Simulation summary

Ni8Pt2Cu (space group C2/m) was studied in r2SCAN with spin–orbit coupling, where its orbital moments (spins along [0.57 0 1], Pt) equals 0.084 μB, its orbital moments (spins along [0.57 0 1], Cu) equals 0.004 μB, its orbital moments (spins along [−0.28 0 1], Pt) equals 0.102 μB and its orbital moments (spins along [−0.28 0 1], Cu) equals 0.003 μB.
Within r2SCAN+rVV10, CsUS2 (space group P63/mmc) is found to have a cohesive energy of 5.00 eV/atom, a states at Fermi level of 0.17 per eV per atom, an unenhanced Sommerfeld coefficient of 1.64 mJ/(mol K²) and a density of 6.04 g/cm³.
Mn₂K₂O₃ (space group P2₁/c, #14) was studied in r2SCAN with spin–orbit coupling, where its orbital moments (spins along b, Mn) equals 0.002 μB and its orbital moments (spins along [1 0 0.87], Mn) equals 0.002 μB.
Within DFT (r2SCAN), GaAu₂MgBa (space group I-4m2, #119) is found to have a field gradient Vzz (Au) of 18.6 ×10²¹ V/m², a field gradient's asymmetry (Au) of 0.16, a quadrupole coupling size (Au) of 246 MHz and a highest NQR line (Au) of 123 MHz.
A neutral vacancy on the In sublattice in In₂ZnCu₂S₅ (space group Cm, #8) (site 2a at 0.8 0 0.82, In-rich) was studied in DFT (r2SCAN) (remark: ends as Cu on In's site beside a vacancy of Cu), where its defect formation energy equals 1.41 eV.
The Mössbauer hyperfine parameters of 197Au in AuCuPd₂ (space group P4/mmm, #123) was studied in DFT (r2SCAN), where its quadrupole splitting (Au) equals -0.74 mm/s, its field gradient Vzz (Au) equals -6.97 ×10²¹ V/m² and its field gradient's asymmetry (Au) equals 0.00.
FeNa₂O₃ (space group C2/m, #12) was studied in r2SCAN+U, where its energy above hull equals 23 meV/atom.
Within r2SCAN with spin–orbit coupling, NbSeCl3 (space group P2/c) (remark: The undoped crystal's own electrons and holes change the coefficient by 10 μV/K or more up to 10¹⁹ per cm³ at 900 K, and the second set's often at heavier doping and lower temperature too. Those values hang on the gap, and on giving electrons and holes the same relaxation time. r2SCAN usually makes a gap too narrow. HSE06 gives these bands a gap of 1.81 eV) is found to have a undoped Seebeck coefficient (best conducting, 600 K) of -330 μV/K and a undoped Seebeck coefficient (best conducting, 900 K) of -250 μV/K.
CoBaP (space group P4/nmm, #129) was studied in r2SCAN with spin–orbit coupling, where its magnetic anisotropy constant equals -0.14 MJ/m³ and its magnetic anisotropy energy equals -0.062 meV per magnetic atom.
laurite (ruthenium disulphide) (on the r2SCAN structure) was studied in G0W0 from r2SCAN, where its calculated least direct gap equals 1.45 eV. Experimentally, it has a smallest direct gap of 1.85 eV.
HgAgKBr₄ (space group P2₁/m, #11) was studied in r2SCAN+rVV10, where its field gradient Vzz (Hg) equals -21.0 ×10²¹ V/m², its field gradient's asymmetry (Hg) equals 0.94, its quadrupole coupling size (Hg) equals 196 MHz and its highest NQR line (Hg) equals 112 MHz.
Ba-site La in BaTe₂F₁₀ (space group C2/c, #15) (in the growth that favours it most) was studied in r2SCAN+rVV10 with HSE06 band edges, where its formation energy with Fermi level in mid gap equals 0.98 eV.
ZrRuRhPt (space group Pmmm) was studied in DFT (r2SCAN), where its field gradient Vzz (Ru) equals -2.87 ×10²¹ V/m² and its field gradient's asymmetry (Ru) equals 0.72.
Within r2SCAN with HSE06 band edges, a vacancy on the Nb sublattice in InNbO₄ (indium orthoniobate) (space group C2/m, #12) is found to have a unpaired electrons (charge +3) of 2.
Within r2SCAN+rVV10, PuNI (space group P4/nmm, #129) is found to have a magnetisation of 0.66 T.
Within r2SCAN with HSE06 band edges, a Zn self-interstitial in ZnGa₂O₄ (zinc gallium oxide) (space group Imma, #74) (in the growth that favours it most) (remark: further charges may be stable) is found to have a formation energy with Fermi level at valence band top (charge +2) of -2.06 eV and a formation energy with Fermi level at valence band top (charge +1) of 1.19 eV.